DFT results

Calculations on Sc2MnGa3 (space group Fmmm) with r2SCAN meta-GGA yield a 3d-projected electron count per Sc site in the occupied bands of 1.9, a Sc 3d-band center vs. E$_F$ (occupied states) of -1.85 eV, a 3d-projected electron count per Mn site in the occupied bands of 5.6, a Mn 3d-band center vs. E$_F$ (occupied states) of -3.05 eV, a 4s-projected electron count per Ga site in the occupied bands of 1.1 and a Ga 4s-band center vs. E$_F$ (occupied states) of -6.92 eV.
With r2SCAN+rVV10, we obtain for Y$_7$NBr$_{12}$ (space group R-3, rhombohedral) a 4d-projected electron count per Y site in the occupied bands of 1.8, an Y 4d-band center vs. E$_F$ (occupied states) of -3.19 eV, a 2p-projected electron count per N site in the occupied bands of 4.1, a N 2p-band center vs. E$_F$ (occupied states) of -4.19 eV, a 4p-projected electron count per Br site in the occupied bands of 5.3 and a Br 4p-band center vs. E$_F$ (occupied states) of -5.24 eV.
With r2SCAN meta-GGA, we obtain for Mn2CoRu (space group Imm2) a 3d-projected electron count per Mn site in the occupied bands of 5.6, a Mn 3d-band center vs. E$_F$ (occupied states) of -2.82 eV, a 3d-projected electron count per Co site in the occupied bands of 7.7, a Co 3d-band center vs. E$_F$ (occupied states) of -2.54 eV, a 4d-projected electron count per Ru site in the occupied bands of 7.5 and a Ru 4d-band center vs. E$_F$ (occupied states) of -2.75 eV.
Calculations on Sr$_3$Cu$_2$Zn$_4$ (space group P-6m2, hexagonal) with r2SCAN meta-GGA yield a 3d-projected electron count per Cu site in the occupied bands of 9.9, a Cu 3d-band center vs. E$_F$ (occupied states) of -2.89 eV, a 3d-projected electron count per Zn site in the occupied bands of 10 and a Zn 3d-band center vs. E$_F$ (occupied states) of -7.43 eV.
Calculations on Yb$_3$B$_5$O$_{12}$ (space group Pmna, orthorhombic) with r2SCAN meta-GGA yield a 2p-projected electron count per O site in the occupied bands of 4.9 and an occupied O 2p band center relative to the valence band maximum of -3.39 eV.
With r2SCAN+rVV10, we obtain for InTi4Te8 (space group R-3m) a 5s-projected electron count per In site in the occupied bands of 1.6, an In 5s-band center vs. E$_F$ (occupied states) of -4.39 eV, a 5p-projected electron count per In site in the occupied bands of 1.4, a 3d-projected electron count per Ti site in the occupied bands of 2.8, a Ti 3d-band center vs. E$_F$ (occupied states) of -2.37 eV and a 5s-projected electron count per Te site in the occupied bands of 1.8.
Calculations on Li$_3$CaVN$_3$ (space group R-3, rhombohedral) with r2SCAN meta-GGA yield a 3d-projected electron count per V site in the occupied bands of 3.4, an occupied V 3d band center relative to the valence band maximum of -1.96 eV, a 2p-projected electron count per N site in the occupied bands of 4.5 and an occupied N 2p band center relative to the valence band maximum of -1.82 eV.
Calculations on Sc$_2$Ag (space group Pnma, orthorhombic) with r2SCAN meta-GGA yield a 3d-projected electron count per Sc site in the occupied bands of 1.9, a Sc 3d-band center vs. E$_F$ (occupied states) of -1.14 eV, a 4d-projected electron count per Ag site in the occupied bands of 9.7 and an Ag 4d-band center vs. E$_F$ (occupied states) of -5.42 eV.